Simulation summary

We ran transition-state theory on RPBE//r2SCAN+rVV10 on the etch step (*C)3Si• + BCl3(g) → (*C)3SiCl + BCl2(g) (the dangling bond taking Cl from BCl3) on (0001) face of 4H-SiC with one hydrogen atom bonded to every surface silicon atom (lateral cell size: 0.98 nm²) (remark: r2SCAN+rVV10 missed its lab check on barriers; on the hexagonally stacked one of this polytype's two terraces; semilocal DFT tends to lower or remove radicals' barriers) and found that its log10 of the rate of crossing the barrier in s⁻¹ (from the gas at 1 Torr, per free site, 25 °C) is -15.9, its log10 of the rate of crossing the barrier in s⁻¹ (from the gas at 1 Torr, per free site, 250 °C) is -8.2 and its log10 of the rate of crossing the barrier in s⁻¹ (from the gas at 1 Torr, per free site, 600 °C) is -3.9.

When the ligand transfer F* + B(CH3)3 → CH3* + BF(CH3)2, which hands CH3 to a top La atom (originally bonded to 9 F) on LaF3(0001) (1.33 nm² cell) is calculated with transition-state theory on r2SCAN+rVV10 (remark: this method missed its lab check on barriers; a higher saddle may lie on the way; a lower path may exist; the barrier may be largely the molecule's release from another site; the products lie above the transition state; the saddle covers only a later part of the step), the log10 of the rate of crossing the barrier in s⁻¹ (from the gas at 1 Torr, per free site, 150 °C) is -15.2, the log10 of the rate of crossing the barrier in s⁻¹ (from the gas at 1 Torr, per free site, 250 °C) is -12.2, the log10 of the rate of crossing the barrier in s⁻¹ (from the gas at 1 Torr, per free site, 350 °C) is -10.1, the log10 of the rate constant of crossing the barrier in s⁻¹ (from the adsorbed state, 150 °C) is -9.4, the log10 of the rate constant of crossing the barrier in s⁻¹ (from the adsorbed state, 250 °C) is -4.9 and the log10 of the rate constant of crossing the barrier in s⁻¹ (from the adsorbed state, 350 °C) is -1.9.

When the reaction O-Al(iBu)2* + NH3 → O-Al(iBu)(NH2)* + isobutane (co-reactant's ligand exchange; following O-H* + Al(iBu)3 → O-Al(iBu)2* + isobutane; the grafted Al is bonded to one O and one OH of the surface) on low-cristobalite SiO$_2$(101) carrying 4.9 single (Q³) SiOH groups per 100 Å² (computational cell spanning 1.63 nm^2) is calculated with transition-state theory on rev-vdW-DF2//r2SCAN+rVV10 (remark: r2SCAN+rVV10 missed its lab check on barriers; a barrierless path may exist), the log10 of the rate of crossing the barrier in s⁻¹ (from the gas at 1 Torr, per free site, 200 °C) is 4.7, the log10 of the rate of crossing the barrier in s⁻¹ (from the gas at 1 Torr, per free site, 300 °C) is 4.3, the log10 of the rate of crossing the barrier in s⁻¹ (from the gas at 1 Torr, per free site, 400 °C) is 4.0, the log10 of the rate constant of crossing the barrier in s⁻¹ (from the adsorbed state, 100 °C) is 2.7, the log10 of the rate constant of crossing the barrier in s⁻¹ (from the adsorbed state, 200 °C) is 4.8 and the log10 of the rate constant of crossing the barrier in s⁻¹ (from the adsorbed state, 300 °C) is 6.2.

We ran transition-state theory on HSE06-D3(BJ)//r2SCAN+rVV10 with a ωB97M-V cluster correction on the etch step (*Ge)2GeF2 + HCl(g) → (*Ge)GeClF2 + *GeH (HCl breaking the Ge-Ge back bond; once the site has reacted with 1 F2) on (100) germanium with a 2×1 dimer reconstruction and every dimer atom singly F-terminated (lateral cell size: 1.28 nm²) (remark: r2SCAN+rVV10 missed its lab check on barriers) and found that its log10 of the rate of crossing the barrier in s⁻¹ (from the gas at 1 Torr, per free site, 25 °C) is -25.6, its log10 of the rate of crossing the barrier in s⁻¹ (from the gas at 1 Torr, per free site, 250 °C) is -13.5, its log10 of the rate of crossing the barrier in s⁻¹ (from the gas at 1 Torr, per free site, 600 °C) is -6.9, its log10 of the rate constant of crossing the barrier in s⁻¹ (from the adsorbed state, 25 °C) is -20.0, its log10 of the rate constant of crossing the barrier in s⁻¹ (from the adsorbed state, 250 °C) is -6.0 and its log10 of the rate constant of crossing the barrier in s⁻¹ (from the adsorbed state, 600 °C) is 1.5.